Calculated properties

NaSr6In2O6 (I4/mmm) | DFT-r2SCAN | formation energy: -2.3 eV/atom
As3 Ge3 Li1 (C2/m) | r2SCAN+rVV10 | formation energy: -0.2 eV/atom
Be1 Mg2 P2 (P3m1) | DFT-HSE06 | formation energy: -0.6 eV/atom
C1 N2 Zn1 (I-4m2) | r2SCAN+rVV10 | formation energy: -0.2 eV/atom
Au4 Cu9 Sr1 (I4/mcm) | DFT-r2SCAN | formation energy: -0.2 eV/atom
Nb1 O2 (I41/a) | r2SCAN+rVV10 | formation energy: -2.9 eV/atom [measured: Nb1 O2 (deformed rutile, I41/a): formation enthalpy = -190.4 kcal/mol (298.15 K, third-law analysis of data at 1673-1823 K, H2 reduction equilibrium)]
Ga1 In1 Se2 (P-6m2) | r2SCAN+rVV10 | formation energy: -0.6 eV/atom
Sr2RuH6 (Fm-3m) | r2SCAN+rVV10 | formation energy: -0.7 eV/atom
H1 O1 Sc1 (P63mc) | r2SCAN+rVV10 | formation energy: -2.3 eV/atom
Te2 Y1 (P4/nmm) | DFT-r2SCAN | formation energy: -1.3 eV/atom
Ag2 Cd3 Se6 Si1 (Cc) | r2SCAN+rVV10 | formation energy: -0.5 eV/atom
BiAl2Se4 (P4/nnc) | r2SCAN+rVV10 | formation energy: -0.9 eV/atom
Sc2Ir5InB2 (P4/mbm) | DFT-r2SCAN | formation energy: -0.8 eV/atom
Cu3 Ga3 Hg4 Mg4 Te14 (C222) | DFT-r2SCAN | formation energy: -0.5 eV/atom
Al1 Sc1 Si1 (Cmcm) | DFT-r2SCAN | formation energy: -0.6 eV/atom
Nb2 Zr3 (R-3m) | DFT-r2SCAN | formation energy: 0.1 eV/atom
Li2CN2 (I4/mmm) | DFT-r2SCAN | formation energy: -0.8 eV/atom
Ba1 Fe1 O3 (I4/mmm) | DFT-r2SCAN | formation energy: -2.2 eV/atom
Ba4 In1 O1 (Cmcm) | optB86b-vdW | formation energy: -1.1 eV/atom
Ca3 O4 Y1 (R-3m) | DFT-r2SCAN | formation energy: -3.2 eV/atom
Be2 O4 Si1 (P-42m) | DFT-r2SCAN | formation energy: -2.9 eV/atom [measured: Be2 O4 Si1 (phenacite, R-3): formation enthalpy = -2143 kJ/mol (298 K)]
Al5 As4 Si1 (R3m) | DFT-r2SCAN | formation energy: -0.4 eV/atom
Na2N (Fmm2) | rev-vdW-DF2 | formation energy: 0.0 eV/atom
K3TaSeS3 (R3m) | r2SCAN+rVV10 | formation energy: -1.4 eV/atom
Cu2AgSnP7 (P21/m) | DFT-HSE06 | formation energy: -0.1 eV/atom
Fe3 Pd1 (Fm-3m) | DFT-r2SCAN | formation energy: 0.0 eV/atom
Cu1 Rb1 S3 Te1 (Pmn21) | r2SCAN+rVV10 | formation energy: -0.5 eV/atom
Bi1 Ga3 In1 K1 Na3 Sb15 (Pm) | r2SCAN+rVV10 | formation energy: -0.2 eV/atom
SrC3H (P-3m1) | DFT-r2SCAN | formation energy: -0.3 eV/atom
Ge3 La5 N1 (P4/ncc) | DFT-PBEsol | formation energy: -0.9 eV/atom
Au1 Ca1 (Cmcm) | DFT-r2SCAN | formation energy: -0.9 eV/atom
LaSbSiO6 (P312) | DFT-r2SCAN | formation energy: -2.7 eV/atom